We ran r2SCAN+rVV10 on an isolated slab with 5 metal-atom layers built from bulk P21/c ZrO₂ in the (1̄11) orientation (44 Å² surface cell, 1 HCl added to each of the top and bottom faces) (remark: not checked against measurements) and found that its surface stress f along the 6.76 Å cell axis (f > 0 for tension) is 2.55 N/m, its diagonal component of the surface stress tensor perpendicular to the 6.76 Å lattice vector (tension taken as positive) is 2.15 N/m and its abs. shear surface stress (along the 6.76 Å cell axis) is 0.49 N/m.